r2SCAN meta-GGA predicts that Sc4AuGa3 (P4/mmm) (remark: metallic, and in good metals electrons carry most of the heat) has a K/G of 2.41, a longitudinal speed of sound of 4.67 km s⁻¹, a transverse wave speed c_T of 2.41 km s⁻¹, a Debye velocity of 2.70 km s⁻¹, a Debye temperature T_D of 302 K and a κ_ph,min of 0.74 W m⁻¹ K⁻¹.
r2SCAN meta-GGA predicts that Mg3Zn2Ga (P4/mmm) (remark: metallic, and in good metals electrons carry most of the heat) has a K/G of 2.57, a longitudinal speed of sound of 4.48 km s⁻¹, a transverse wave speed c_T of 2.27 km s⁻¹, a Debye velocity of 2.54 km s⁻¹, a Debye temperature T_D of 290 K and a κ_ph,min of 0.74 W m⁻¹ K⁻¹.
r2SCAN+rVV10 gives MgAl2TeSe3 (P1) a K/G of 1.90, a longitudinal speed of sound of 4.07 km s⁻¹, a transverse wave speed c_T of 2.26 km s⁻¹, a Debye velocity of 2.52 km s⁻¹, a Debye temperature T_D of 250 K and a κ_ph,min of 0.53 W m⁻¹ K⁻¹.
r2SCAN meta-GGA predicts that Zr2FeRh (P4/mmm) (remark: metallic, and in good metals electrons carry most of the heat) has a K/G of 3.03, a longitudinal speed of sound of 5.10 km s⁻¹, a transverse wave speed c_T of 2.44 km s⁻¹, a Debye velocity of 2.74 km s⁻¹, a Debye temperature T_D of 317 K and a κ_ph,min of 0.84 W m⁻¹ K⁻¹.
r2SCAN+rVV10 predicts that Bi4Te5S (Cm) has a K/G of 1.61, a longitudinal speed of sound of 2.68 km s⁻¹, a transverse wave speed c_T of 1.56 km s⁻¹, a Debye velocity of 1.73 km s⁻¹, a Debye temperature T_D of 160 K and a κ_ph,min of 0.31 W m⁻¹ K⁻¹.
r2SCAN meta-GGA predicts that Ca3PbF2 (Cmcm) has a K/G of 1.59, a longitudinal speed of sound of 4.27 km s⁻¹, a transverse wave speed c_T of 2.50 km s⁻¹, a Debye velocity of 2.77 km s⁻¹, a Debye temperature T_D of 290 K and a κ_ph,min of 0.64 W m⁻¹ K⁻¹.
r2SCAN meta-GGA gives Ca2Zn4GaGe3 (P-4m2) (remark: metallic, and in good metals electrons carry most of the heat) a K/G of 2.43, a longitudinal speed of sound of 4.41 km s⁻¹, a transverse wave speed c_T of 2.27 km s⁻¹, a Debye velocity of 2.55 km s⁻¹, a Debye temperature T_D of 285 K and a κ_ph,min of 0.70 W m⁻¹ K⁻¹.
r2SCAN meta-GGA predicts that OsGe2 (C2/m) has a K/G of 1.51, a longitudinal speed of sound of 5.36 km s⁻¹, a transverse wave speed c_T of 3.18 km s⁻¹, a Debye velocity of 3.52 km s⁻¹, a Debye temperature T_D of 419 K and a κ_ph,min of 1.0 W m⁻¹ K⁻¹.